First-principles data

1. Al3Sc (scandium trialuminide), large monolayer-high island on the (111) surface, L12 structure, unreconstructed, Wulff shape at 0 K from the A step (close-packed, with a square microfacet), the B step (close-packed, with a triangular microfacet) and the open step along [11-2]: DFT (PBEsol) (remark: the same calculation in r2SCAN+rVV10 missed its lab check) island aspect ratio (maximum width/minimum width) 1.15, fraction of the island perimeter made up of A steps 66 %, island perimeter fraction L_B/L_total of B steps 34 %, total length of open steps running along [11-2], normalised to the island perimeter 0.0 %